Simulation summary

Task: estimate the GGA-PBEsol result for the C(N) defect (site 3 of 4) in monoclinic Hf6 N7 Zr1 (C2/m) (1 out of 21).
Answer: energy of substitution 1.32 eV

Q: What does r2SCAN+rVV10 give for orthorhombic K2 Ni3 Se4 (Fddd) (remark: doubtful: it includes the strain energy of another functional's geometry)?
A: The E_f is -0.73 eV per atom.

Task: estimate the PBE0 result for monoclinic Al1 Ca1 F1 Ge1 O4 (C2/c).
Answer: Hill shear modulus 67.84 GPa, polycrystalline Young's modulus (Hill) 171.7 GPa, highest Γ-point phonon frequency of the simulation cell 874.4 cm^-1, Poisson's ratio (Hill) 0.265, longitudinal wave speed c_L in a polycrystal 7.253 km/s and transverse wave speed c_T in a polycrystalline solid 4.101 km/s

Task: estimate the r²SCAN result for rhombohedral Fe4 Mn2 Ni1 (R3̄m).
Answer: volume per atom 10.1 Å3/atom

Task: estimate the HSE result for Te substituting for S (site 2 of 4) in Hg3Zn4S7 (I-4m2) (1 in 14) (remark: doubtful: it includes the strain energy of another functional's geometry).
Answer: energy of substitution 0.65 eV

Task: estimate the Hartree-Fock result for the P(S) defect (site 4 of 4) in trigonal S8 Sn3 Zr1 (P3̄m1) (1 out of 24).
Answer: cell spin magnetic moment 1 Bohr magnetons and largest local magnetic moment (spin contribution) 0.389 Bohr magnetons

Q: What does r2SCAN+rVV10 give for a (101)-oriented tetragonal La3 Zn2 surface (I4/mmm) (3.7 Å thick)?
A: The γ_surf is 1.06 J m-2.

Task: estimate the r2SCAN+D3(BJ)-ATM result for the Ca(Sn) (q = 0) defect in trigonal Al4 Ca3 Sn2 (P31m) (54-atom supercell).
Answer: mean density of states in a window of roughly ±0.4 eV centred on E_F 0.336 states/eV per atom

When bulk Sc2Se3 (Fddd) is measured, the band gap is 2.13 eV.
Task: estimate the HISS result for a (010)-oriented surface of orthorhombic scandium(III) selenide (Sc₂Se₃) (Fddd) (8.0 Å thick).
Answer: calculated E_g^dir 2.181 eV

Q: What does GGA-PBEsol give for the Cr(Mn) defect in tetragonal B2 Mn1 Rh5 Sc2 (P4/mbm) (1 out of 4) (remark: not the ground state)?
A: The mean density of states in a window of roughly ±0.4 eV centred on E_F is 0.471 states/eV per atom, the degree of spin polarisation around E_F is 40.06 %, the cell spin magnetic moment is 14.15 Bohr magnetons and the largest local magnetic moment (spin contribution) is 3.631 Bohr magnetons.

Q: What does MACE-MPA-0 (machine-learned potential) give for the v(Mg) (q = 0) defect in zinc-blende magnesium sulphide (Mg-rich limit, 54-atom supercell)?
A: The formation energy E_f is 5.01 eV.

Task: estimate the SOGGA result for trigonal Ir2 Ni1 Ru3 (P3m1).
Answer: calculated electronic band gap 0.00 eV

Task: estimate the HSE12 result for a (112̄0)-oriented rhombohedral Bi2 Hg1 Sn1 surface (R3̄m) (6.6 Å thick) (remark: doubtful).
Answer: vacuum work function 3.99 eV

Q: What does r²SCAN give for a (010)-oriented monoclinic Ge4 Hf2 Mo3 surface (P2₁/c) (10.2 Å thick)?
A: The vacuum work function is 3.85 eV.

Task: estimate the DD-RSH-CAM result for the S(Te) defect (4-fold site) in cubic Nb3 Sb2 Te5 (I4̄3m) (1 out of 20).
Answer: calculated largest E_g near the Fermi energy 1.106 eV and calculated gap between the highest occupied and lowest unoccupied levels 1.106 eV

Task: estimate the GGA-PBEsol result for Pd8CdAu7Bi2 (Cm).
Answer: average nearest-neighbor distance around Au (CN = 12) 2.865 Å and average nearest-neighbor distance around Cd (CN = 12) 2.870 Å

Q: What does TM give for tetragonal Al4 As6 In4 N1 P1 (I4̄2m) (remark: doubtful: it includes the strain energy of another functional's geometry)?
A: The E_f is -0.22 eV per atom.

Q: What does GGA-PBEsol give for cubic ordered KTa₀.₅Nb₀.₅O₃ (Fm3̄m)?
A: The K_0 is 196 GPa.

Task: estimate the PET-OMat-S (machine-learned potential) result for Sr3AlGaAs4 (Cm).
Answer: volume per atom 27.6 Å3/atom

Q: What does r2SCAN+SOC give for the Al(As) defect in hexagonal ordered TaAs₀.₄P₀.₆ (P6̄m2) (1 out of 6)?
A: The mean density of states in a window of roughly ±0.4 eV centred on E_F is 0.291 states/eV per atom.

Q: What does r²SCAN give for a (110)-oriented film of In2 Mg1 Sc3 (thickness ~8 Å, Ga replacing the outermost In atoms)?
A: The mean density of states in a window of roughly ±0.2 eV centred on E_F is 1.128 states/eV per atom.

Task: estimate the PET-OMat-S (machine-learned potential) result for the Va(V) (q = 0) defect (site 1 of 2) in tetragonal Sn1 V3 (P4/mmm) (V-rich limit, 32-atom supercell).
Answer: formation energy E_f 2.10 eV

Task: estimate the HSE result for a (110) film of Pd2AuBi (about 9 Å thick, with Ag for the outermost Au).
Answer: vacuum work function 4.49 eV

Task: estimate the GGA-PBEsol result for a (100)-oriented tetragonal Cu3 Ni1 surface (I4/mmm) (7.1 Å thick) (remark: doubtful).
Answer: mean density of states in a window of roughly ±0.2 eV centred on E_F 0.500 states/eV per atom

Q: What does r²SCAN give for a (101)-oriented tetragonal Ag9 Cu1 surface (P4/m) (13.5 Å thick)?
A: The vacuum work function is 4.11 eV.

Task: estimate the HSE result for a (010)-oriented monoclinic Ge1 Pt2 Si2 surface (P2₁/m) (7.2 Å thick).
Answer: calculated electronic band gap 0.00 eV

Task: estimate the HSEsol result for a (110)-oriented monoclinic Mg1 Pb4 Se5 surface (C2/m) (12.0 Å thick) (remark: doubtful: it includes the strain energy of another functional's geometry).
Answer: γ_surf 0.42 J m-2

Task: estimate the HSEsol result for Sc4As2PSe (P4/mmm).
Answer: K_0 102 GPa

Q: What does HSE12 give for monoclinic Bi1 Cs2 O10 Sb1 Sr4 (C2/m) (remark: doubtful: it includes the strain energy of another functional's geometry)?
A: The mixing energy relative to CsSr₂BiO₅ and CsSr₂SbO₅ in the Immm structure is 0.327 meV/atom.

Q: What does r2SCAN+rVV10 give for a (010)-oriented monoclinic Au1 Cs1 Se3 surface (C2/c) (13.1 Å thick)?
A: The ionisation energy is 5.35 eV.

Q: What does HSE06+D3(BJ) give for monoclinic In6 P1 Si6 Te17 (Cm)?
A: The calculated largest E_g near the Fermi energy is 0.884 eV and the calculated gap between the highest occupied and lowest unoccupied levels is 0.000 eV.

Q: What does GGA-PBEsol give for tetragonal Hg3 Pb1 Se4 (I4̄2m)?
A: The electron effective mass m* is 0.22 mₑ.